[r²SCAN] Ag₃Al₅Y₂ (Ibam, #72): reflectance at 450 nm = 49 %, reflectance at 550 nm = 47 %, reflectance at 633 nm = 48 %, reflectance at 650 nm = 48 %
[r²SCAN] Mn₁₇ScZr (P1, #1): net magnetization = 0.0 μ_B/atom
[r²SCAN] PrVO4 (I41/amd): m*_DOS (electrons) = 1.1 m_0, N_C (300 K) = 2.9e+19 cm⁻³, energy separation to the next conduction band = 0.73 eV, hole effective mass = 4.1 m_0, m_h* (DOS) = 8.1 m_0, effective DOS N_v (T = 300 K) = 5.8e+20 cm⁻³
[r²SCAN] BaCuInP₂ (C2/m, #12): indium 5p occupation number per atom = 1.9, phosphorus 3p occupation number per atom = 4.3, P 3p-band center vs. VBM (occupied states) = -3.11 eV